{"compound": "gaseous Fe(PF3)3", "system": "name: tris(trifluorophosphine)iron", "method": "r²SCAN-D4//ωB97X-D3(BJ)", "remark": "not checked against measurements; a ground state's spin is unsure", "adiabatic electron affinity [eV]": 2.12, "vertical detachment energy of the anion [eV]": 2.33}
{"compound": "3C-carborundum", "space_group": "F-43m", "system": "missing silicon atom (VSi), minimum-energy configuration at every charge state", "method": "HSE", "remark": "the spin is unsure; not checked against measurements", "ΔE^f (q = 0, hydrostatic, ΔV/V0 = -1.5%) [meV]": 73, "ΔE^f (q = 0, hydrostatic, ΔV/V0 = +1.5%) [meV]": -86, "formation energy relative to the unstrained crystal at -2% biaxial strain in the (001) plane, most stable orientation, defect charge 0 [meV]": 33, "formation energy relative to the unstrained crystal at +2% biaxial strain in the (001) plane, most stable orientation, defect charge 0 [meV]": -239, "formation energy at -1% strain under [110] uniaxial stress relative to the unstrained crystal, charge state 0, energetically most favourable orientation [meV]": 20, "formation energy at +1% strain under [110] uniaxial stress relative to the unstrained crystal, charge state 0, energetically most favourable orientation [meV]": -58}
{"compound": "bixbyite diindium trioxide", "system": "fluorine-vacancy pair (FO–VIn), charge -2, on the In site with 6 O at 2.18 Å, atom: F with 3 In at 2.15 to 2.35 Å and 2 O at 2.71 Å, part of the defect", "method": "r²SCAN", "F Bader charge q (ground state) [e]": -0.79}
{"compound": "1.0×10²¹ cm⁻³ Bi-doped SiC (polytype 4H, P63mc, Si-site dopant fraction 2.08%)", "system": "charge-neutral periodic doping, quasicubic site bonded to 4 carbon atoms, cell fixed to the undoped r2SCAN lattice, dopant site symmetry 3m, no spin-orbit interaction", "method": "LAK on r²SCAN geometries", "remark": "not checked against measurements; another form is close in energy, and other methods may prefer it", "computed mean energy of the majority-spin Bi s level in the gap (above the valence band edge) [eV]": 2.69, "computed bottom of the majority-spin Bi s level in the gap (above the valence band edge) [eV]": 2.26, "computed top of the majority-spin Bi s level in the gap (above the valence band edge) [eV]": 2.88, "filling of the majority-spin Bi s level in the gap [%]": 87, "share on Bi of the majority-spin Bi s level in the gap [%]": 32}
{"compound": "HfCl4 precursor or reactant on a fluorinated monoclinic HfO2(-111) surface with 18.3 fluorine atoms per nm²", "system": "intact molecule, surface coverage 0.76 nm^-2", "method": "RPBE-D3//r²SCAN+rVV10", "remark": "not checked against measurements; partly dissociated, with a bond stretched by over 18%; the surface is metastable, as it has a lower form; a bond of the surface opens", "binding energy to the surface (negative if bound) [eV]": -0.26}
{"compound": "amorphous SiO2 surface at a coverage of 4.1 Si-CH3 groups per nm²", "system": "Xe atom (no bond to the surface) of reacted XeF2 (split into Xe (with no bond to the surface), CH3F (with CH3 from the slab, with no bond to the surface) and F (on Si)), θ = 0.69 nm⁻²", "method": "r²SCAN ΔSCF on r²SCAN+rVV10 geometries", "remark": "not checked against measurements; one small patch, and a learned potential made the glass; other products may be lower", "xenon 3d5/2 core-electron binding energy shift (ΔCEBE) from Xe bonded to 2 F in gaseous XeF2 [eV]": -4.45, "initial-state component of the Xe 3d5/2 binding energy shift with respect to Xe coordinated by 2 F atoms in gaseous XeF2 [eV]": -3.66, "final-state component ΔE_final of the Xe 3d5/2 shift from Xe bonded to 2 F in XeF2 gas [eV]": -0.79}
{"compound": "Si(111), with one H on each top Si atom", "system": "ordered monolayer of the alkene C14H28 (Si-H* + R-CH=CH2 → Si-CH2CH2R*, R = dodecyl), 3.91 molecules per nm², 2 per cell", "method": "r²SCAN+rVV10 on rev-vdW-DF2 geometries", "remark": "this kind of calculation missed its lab check; such changes were mostly too negative", "surface-dipole contribution to the work function change on coating (vacuum-level step, no band bending) [eV]": -0.75}
{"compound": "a single Ru adatom at an A step (with a square microfacet), with In in every third site of its edge, of Ru(0001)", "method": "r²SCAN+rVV10", "remark": "this method missed its lab check on barriers; the adatom is metastable, as it's lower once it enters or rearranges the surface; the slab's magnetism may be an artefact; the added element's arrangement is assumed", "terrace hopping barrier, upper terrace [eV]": 0.623, "migration barrier along the step bottom, by hopping [eV]": 1.312, "descent saddle-point energy for the hop mechanism, relative to the upper-edge adsorption site [eV]": 0.816, "EES (hopping), descent saddle relative to terrace saddle [eV]": 0.478}